Simulation summary

compound, symmetry, system, theory, result
monoclinic SbO2(NO3), #14, -, rev-vdW-DF2, volume 14 Å³/atom
orthorhombic Lu2Ir3Al9, #63, (310) facet, r²SCAN, work function 3.7 eV
monoclinic Li3InV2O8, #12, neutral vacant O site (Va_O), r²SCAN, change of the net moment by a vacancy 0.00 μB
monoclinic InAlS3, #9, (31-1) facet, r²SCAN, surface energy 0.5 J/m2
orthorhombic GaHf2TaO8, #44, -, r²SCAN, volume 12 Å³/atom
Li2PO2N, Cmc21, (100) surface, r²SCAN, surface energy 0.6 J/m2
orthorhombic ZrCoAl2, #63, -, r²SCAN, net magnetic moment 0.0 μB/atom
monoclinic ScHf2Ti6N11, #8, -, r²SCAN, calculated band gap 0.0 eV
tetragonal PbY7N7, #123, -, r²SCAN, density 6.47 g/cm³; energy above competing phases 69 meV/atom; cohesive energy 6.10 eV/atom; states at Fermi level 0.06 per eV per atom
cubic double perovskite Ba2YBiO6, -, -, r²SCAN, bulk modulus 128 GPa
hexagonal TaMoSi2N5, #187, compare: mixture, BEEF-vdW against the same mixture relaxed again, energy in BEEF-vdW above the mixture of its competing phases 62 meV per atom
Mg2RuIrSi2, P-4m2, -, r²SCAN, shear modulus 70 GPa; Young's modulus 177 GPa
Be2Al5Si2As9, C222, -, HSE06, formation energy -0.5 eV/atom
monoclinic In2Ge2O7, #14, -, r²SCAN+rVV10, "electrons' distance to the next band at their edge 2.65 eV; holes' least distance to the next band, among the states near their edge 0.00 eV; hole mass in the lightest direction 1.58 mₑ; hole mass in the heaviest direction 10.85 mₑ; distance from the holes' edge to the other spin's 0.00 eV; holes' distance to the next band at their edge 0.16 eV"
monoclinic RhBiSb, #14, (100) facet, r²SCAN+rVV10, work function 4.5 eV
ScTi2N3, I4/mmm, (110) surface, r²SCAN, work function 2.5 eV